DFT results

formula; space group; theory; magnetic moment per atom [μB per atom]
cubic zinc(II) cyanide; #215; r2SCANh; 0.00
MnNb4N5; #8; r²SCAN; 0.00
Mg2BeN2; Ibam; HSEsol; 0.00
lanthanum dititanate (La2Ti2O7); #139; r2SCAN+U; 0.00